At the transition-state theory on CCSD(T)//PBE0-D3(BJ) level, the gas-phase reaction Al(OMe)3 → AlH(OMe)2 + HCHO (remark: not checked against measurements; the saddle lies below the separated products) shows a log10 of the high-pressure-limit rate constant in s⁻¹ at 200 °C of -8.8, a log10 of the high-pressure-limit rate constant in s⁻¹ at 300 °C of -4.9 and a log10 of the high-pressure-limit rate constant in s⁻¹ at 400 °C of -2.1. At the ωB97X-D3(BJ) level, gaseous BMe(OMe)2⁺ (doublet, cation of: dimethoxy(methyl)borane) shows a r(B-C) (center to ligand) of 1.552 Å, a minimum B–O distance between central atom and ligand of 1.314 Å, a center-to-ligand d_max(B–O) of 1.499 Å, a minimum C-B-O angle of 113 degrees, a widest C–B–O angle of 136 degrees and a bond angle ∠(O–B–O) of 110 degrees. According to harmonic transition-state theory on RPBE//rev-vdW-DF2, the reaction Hacac* → acac* + H* on Al/Rh-terminated RhAl(110) (Hacac: acetylacetone (enol), acac: acetylacetonate) has a 300 °C reverse rate constant per site at unit coverages, log10(k/s⁻¹) of 3.7 and a log10 of the probability of reaction per surface impingement from the gas at 300 °C of -14.1. According to r2SCAN+rVV10, Y adatom on free-standing graphene with a tetravacancy (one C and its three nearest neighbours removed) (saddle-point geometry for through-sheet diffusion) has an out-of-plane distance from the centre plane of the sheet of 1.02 Å, a Q_B(Y) of 1.60 e, a μ_Y (Hirshfeld) of 0.68 μ_B, a total magnetisation of 1 μ_B, a closest Y–C distance of 2.44 Å and a deformation energy of the sheet of 0.42 eV. According to r²SCAN, a Zn atom (bonded to 4 O; 3.55 Å from the defect) at an O vacancy (charge 0; the missing O was bonded to 3 In and 1 Zn; nearest metals Zn at 1.5 Å, In at 2.0 Å, In at 2.4 Å, In at 2.7 Å and In at 3.4 Å) in amorphous In-Ga-Zn oxide (In:Ga:Zn = 3:1:2) (remark: such values missed their lab check; a learned potential made the glass; includes a lasting rearrangement of the glass) has a ⁶⁷Zn quadrupole coupling constant (C_Q) of -30.1 MHz and an asymmetry parameter of the nuclear quadrupole interaction of 0.80. According to PBEsol ΔSCF on HSE06 geometries, a Si atom (bonded to 1 O at 1.65 Å and 3 Si at 2.34 to 2.38 Å; 5.0 Å from the defect's centre; 2.3 Å into the Si from the interface) at interstitial H (charge 0; spin moment 1 μB; 0.4 Å into the Si from the interface) in a stack of Si4O5N2-on-silicon system with (001) substrate orientation (remark: atoms' shifts narrowly missed their lab check; one small model of the interface; the mean of any spin-split line; the frozen core made Si's shifts 12% too large in test molecules) has a Si 2p XPS chemical shift from the mean binding energy inside the defect-free silicon of 0.45 eV. At the r2SCAN on HSE06 geometries level, a vacancy of Ga in β-Ga2O3 (C2/m) (charge +2, spin 3/2, on the Ga site with 4 O at a mean 1.84 Å, about C1 symmetry, nucleus: Ga with 6 O at 1.85 to 2.22 Å, part of the defect, 3.5 Å from the atom with the most spin) (remark: a lower, rearranged state exists; the state is in doubt; the ground state is unsure; the isotropic part lacks core polarization; in a test radical the isotropic part was over 25% off the all-electron value) shows an isotropic hf interaction constant a of ⁶⁹Ga of -35.3 MHz and a Ga-69 dipolar hyperfine constant A_dip (A∥ = A_iso + 2A_dip) of -0.57 MHz. At the r2SCAN+rVV10 on rev-vdW-DF2 geometries level, an ordered monolayer of the thiol C2H6S (R-SH → RS* + ½ H2, R = ethyl) on unmodified tungsten (110) (4.72 molecules/nm², 1 per cell) (remark: this kind of calculation missed its lab check; such changes were mostly too negative) shows a change in work function after coating (Δφ) of -2.25 eV.